Simulation summary

crystal & system & theory & out-of-plane distance from the centre plane of the sheet [Å] & q_Bader(In) [e] & Hirshfeld spin moment of In [Bohr magnetons] & net spin magnetization [Bohr magnetons] & nearest-neighbour In–C distance [Å] & sheet deformation energy [eV] \\
\hline
one In atom on suspended graphene with a C mono-vacancy under 4% tensile biaxial strain & TS for passing through the sheet & r2SCAN+rVV10 & 0.01 & 1.24 & 0.07 & 1 & 1.91 & 1.77 \\